Simulation summary

Formula; Symmetry; Case; Functional; Remark; Result
SrCoS2O8; No. 12; -; PBEsol+DMFT; -; "largest lasting moment of a d shell in the paramagnet 2.883 μB; largest instantaneous moment of a d shell 2.904 μB"
BaLa3Pd; No. 221; -; WC; -; density of states within about 0.2 eV of the Fermi level 2.374 states/eV per atom
La4RuIrAg2; No. 6; -; PBEsol; -; "longitudinal speed of sound in a polycrystal 3.017 km/s; transverse speed of sound in a polycrystal 1.377 km/s; elastic Debye temperature 157.2 K"
Ga5Al3Sb4As4; No. 38; under uniaxial strain of +1.5% in the [100] direction; B1WC; -; calculated band gap 0.86 eV
ZrCuSn; No. 186; biaxial ε∥ = +0.5%, (0001) plane; PBEsol; -; "density of states within about 0.2 eV of the Fermi level 0.372 states/eV per atom; energy relative to the unstrained cell 0.581 meV/atom; mean in-plane stress, positive in tension 1.164 GPa"
WNbSi; No. 59; -; PET-MAD-S 1.6 (machine-learned potential); doubtful: it relaxed to a cell whose proportions differ from the given one's by over 8%; lowest optical phonon at the zone centre (negative if imaginary) 129.6 cm⁻¹
WCuAl4; I4/mmm; -; EAM (force field); -; "elastic constant C11 66.02 GPa; elastic constant C12 74.50 GPa; elastic constant C13 67.32 GPa; elastic constant C33 156.8 GPa; elastic constant C44 26.56 GPa"
CdC2N2Se2; C2/c; -; LMBJ; -; calculated smallest direct gap 3.571 eV
LuNi2Si2; No. 139; under uniaxial strain of +2% in the [100] direction; vdW-DF-cx; -; calculated band gap 0.00 eV
RhPt2Zn; No. 65; -; rev-vdW-DF2; -; "density of states within about 0.2 eV of the Fermi level 0.797 states/eV per atom; mean Fermi velocity 4.982 10⁵ m/s; shear modulus (Hill average) 97.36 GPa; Young's modulus (Hill average) 255.7 GPa; Poisson's ratio (Hill average) 0.313; longitudinal speed of sound in a polycrystal 4.748 km/s"
Sc4HfTiIn6; No. 139; -; HISS; -; "spin polarisation near the Fermi level 25.03 %; largest spin moment on one atom 0.591 μB"
GaSnSb; No. 164; under uniaxial strain of -1.5% in the [1-100] direction; r2SCAN; -; lowest optical phonon at the zone centre (negative if imaginary) 31.84 cm⁻¹
CoPtSi4; R-3m; -; PBEsol; -; "density of states within about 0.2 eV of the Fermi level 0.186 states/eV per atom; shear modulus (Hill average) 53.25 GPa; Young's modulus (Hill average) 145.2 GPa; elastic constant C11 254.4 GPa; elastic constant C12 124.4 GPa; elastic constant C13 144.9 GPa"
B5P3Sb2; R3m; +3% biaxial strain in the (0001) plane; PBEsol; -; "energy relative to the unstrained cell 25.02 meV/atom; mean in-plane stress, positive in tension 9.013 GPa"
Ca2Al2Se5; No. 164; -; DD-r2SCANH; -; calculated band gap 2.45 eV
Hf2ZrSe2Te4; No. 156; -; r2SCAN+D3(BJ); -; "lattice constant a 3.907 Å; lattice constant c 19.77 Å; density 7.095 g/cm³; mean distance to the nearest neighbour 2.794 Å; shortest distance from Te to its first shell of neighbours 2.868 Å; longest distance from Te to its first shell of neighbours 2.912 Å"